Compound; Symmetry; System; Functional; Remark; Result
monoclinic ZrO2; -; As_O defect, O site in a shell of 4 Zr, mean radius 2.21 Å, charge states +4 and +3 with net moments of 1 μB and 0 μB respectively; HSE06 hybrid DFT; "it has rearranged away from the named sites; one charge is never the lowest (negative U); the host also self-traps holes; such values missed their lab check"; emission width at 0 K (hole capture at charge +3) 0.49 eV
wurtzite AlN; P63mc; B on Al's site next to a vacancy of N, net spin 0 μB at charge +3 and 1 μB at charge +2; HSE06 hybrid DFT; such values missed their lab check; emission width at 0 K (electron capture at charge +3) 0.55 eV
4H-SiC; -; O_C-H_i complex, cubic-like C lattice site (k), N↑ − N↓ = 0 at charge +1 and 1 at charge 0 (moments in μB), local-minimum but not lowest-energy structure at charge +1; DD-r2SCAN; such values missed their lab check; emission width at 0 K (hole capture at charge 0) 0.39 eV
alpha-Al2O3; -; Pt_Al defect, μ_tot(q = 0) = 1 μB, μ_tot(q = -1) = 2 μB; HSE06 hybrid DFT; such values missed their lab check; "emission width at 0 K (electron capture at charge 0) 0.78 eV; emission width at 0 K (hole capture at charge -1) 0.71 eV"
Si; -; N_Si-O_i complex, μ_tot(q = 0) = 1 μB, μ_tot(q = -1) = 0 μB; HISS; such values missed their lab check; emission width at 0 K (hole capture at charge -1) 0.22 eV
α-quartz SiO2; P3221; C_Si-H_i complex, total spin moment of 1 μB in the 0 charge state and 0 μB in the -1 charge state, with a metastable structure in the -1 charge state; HSE06 hybrid DFT; "it has rearranged away from the named sites; one charge is never the lowest (negative U); such values missed their lab check"; emission width at 0 K (hole capture at charge -1) 0.77 eV
GaN; -; In_Ga-N_i complex, μ_tot(q = 0) = 1 μB, μ_tot(q = -1) = 0 μB; HISS; "the pair isn't bound at some charges; such values missed their lab check"; emission width at 0 K (hole capture at charge -1) 0.46 eV
GaAs; -; S_As-H_i complex, total spin moment of 0 μB in the +2 charge state and 1 μB in the +1 charge state, with a metastable structure in the +2 charge state; HSE06 hybrid DFT; "one charge is never the lowest (negative U); the pair isn't bound at some charges; such values missed their lab check"; emission width at 0 K (electron capture at charge +2) 0.15 eV
beta-Si3N4; -; C_Si-C_Si complex, total spin moment of 0 μB in the 0 charge state and 1 μB in the -1 charge state, with a metastable structure in the -1 charge state; HISS; "one charge is never the lowest (negative U); the pair isn't bound at some charges; such values missed their lab check"; "emission width at 0 K (electron capture at charge 0) 0.61 eV; emission width at 0 K (hole capture at charge -1) 0.85 eV"
2H-MoS2; P63/mmc; C on S's site, net spin 0 μB at charge 0 and 1 μB at charge -1; r2SCAN meta-GGA; such values missed their lab check; "emission width at 0 K (electron capture at charge 0) 0.15 eV; emission width at 0 K (hole capture at charge -1) 0.11 eV"
Ge; -; Pd_Ge defect, μ_tot(q = 0) = 0 μB, μ_tot(q = -1) = 1 μB; HISS; "the spin is unsure; such values missed their lab check"; emission width at 0 K (electron capture at charge 0) 0.07 eV
cubic Sc2O3; -; V_Sc defect, Sc site in a shell of 6 O, mean radius 2.12 Å, charge states -2 and -3 with net moments of 1 μB and 0 μB respectively; DD-r2SCAN; "one charge is never the lowest (negative U); such values missed their lab check"; emission width at 0 K (electron capture at charge -2) 0.66 eV
hexagonal La2O3; P-3m1; N on O's site, net spin 1 μB at charge +4 and 2 μB at charge +3, in a metastable form at charge +4; HISS; "may be a broken-symmetry spin state; one charge is never the lowest (negative U); such values missed their lab check"; emission width at 0 K (electron capture at charge +4) 0.47 eV
β-Ga2O3; -; F_O-V_Ga complex, CN(Ga site) = 4 O at 1.84 Å on average, CN(O site) = 3 Ga at 1.91 Å on average, total moment 2 μ_B in the 0 charge state and 1 μ_B in the -1 charge state; HSE06 hybrid DFT; such values missed their lab check; emission width at 0 K (electron capture at charge 0) 0.63 eV
monoclinic HfO2; P21/c; Ba on Hf's site next to interstitial H, net spin 1 μB at charge -2 and 0 μB at charge -3; HSE06 hybrid DFT; "one charge is never the lowest (negative U); such values missed their lab check"; emission width at 0 K (electron capture at charge -2) 0.67 eV
cubic Y2O3; Ia-3; Cu_Y defect, Y site in a shell of 6 O, mean radius 2.28 Å, charge states +2 and +1 with net moments of 2 μB and 1 μB respectively; HISS; "the same atoms are lower as another defect; such values missed their lab check"; emission width at 0 K (electron capture at charge +2) 0.55 eV